Zr4AuGe (P4/mcc), (101) surface, 8.4 Å film by LDA (remark: doubtful: it includes the strain energy of another functional's geometry) -> surface energy γ 1.89 J/m^2
Pt2Ta (#63), (001) face, 7.1 Å film by PBEsol -> surface energy γ 2.04 J/m^2
TlSe-type GaInTe2 (#140), (100) face, 12.4 Å film by PBEsol -> surface energy γ 0.21 J/m^2
ZnPt4Co (#123), (110) face, 7.7 Å film by r2SCAN (remark: doubtful: it includes the strain energy of another functional's geometry) -> surface energy γ 2.01 J/m^2
Ir3FeRu (#12), (001) face, 10.2 Å film by PET-OMat-S (machine-learned potential) -> surface energy γ 2.84 J/m^2
IrGe (#62), (100) face, 13.9 Å film by PBEsol -> surface energy γ 2.32 J/m^2
AgAu3 (#187), (11-20) face, 4.3 Å film by PBEsol -> surface energy γ 1.21 J/m^2
PtAgCu5Al (R3m), (11-20) surface, 10.4 Å film by EAM (force field) -> surface energy γ 1.47 J/m^2
PtRu4 (#194), (10-10) face, 7.0 Å film by PBEsol -> surface energy γ 2.96 J/m^2
Ni2TiHf (#11), (100) face, 9.5 Å film by r2SCAN -> surface energy γ 1.82 J/m^2
Ba2TeH2 (#139), (101) face, 12.4 Å film by HSE06 -> surface energy γ 0.49 J/m^2
RuWV4 (#123), (110) face, 8.4 Å film by HSE06 (remark: doubtful: it includes the strain energy of another functional's geometry) -> surface energy γ 3.21 J/m^2